DFT results

1. low-density non-crystalline InGaZnO₄ (mass density 4.75 g/cm³), In atom (neighbours O at 2.07, 2.13, 2.13, 2.17 and 2.17 Å; nearest metal Ga at 2.98 Å; 4.66 Å from the defect) at an O vacancy holding one H (charge 0; as H on metal; the missing O was bonded to 2 Ga and 1 Zn; nearest metals Zn at 1.7 Å, Ga at 1.7 Å, Ga at 2.7 Å, Ga at 3.6 Å and In at 3.8 Å): LAK on r2SCAN geometries (remark: a learned potential made the glass; it may ionize in a larger cell; this form is never the stable one in HSE06) s-projected atomic spin population (PAW sphere) 0.003 electrons, α minus β p-electron population in the atom's PAW sphere -0.002 electrons, d spin density integrated over the atom's PAW sphere 0.000 electrons